## tetragonal Ta4FeP in #124, Zn substitutional on Fe (Zn_Fe), 1 in every 4 substituted
DFT-r2SCAN results
substitution energy E_sub: 0.1 eV